monoclinic ZrO$_2$, Pd$_\text{Zr}$, charge -3, spin 1/2, about C1 symmetry, nucleus: Zr with 7 O at 2.06 to 2.32 Å, 2.93 Å from the atom with the most spin by r2SCAN on HSE06 geometries (remark: not checked against measurements) → C$_Q$(⁹¹Zr) 18.4 MHz